* Pt3Au2Cu (space group P-3m1), -0.5% uniaxial strain along [1-100]: r2SCAN meta-GGA mean transverse normal strain 0.179 %
* LaIr<sub>2</sub>B<sub>2</sub>N (space group I4/mmm, #139), +1.6% uniaxial strain along [001]: r2SCAN meta-GGA mean transverse normal strain -0.518 %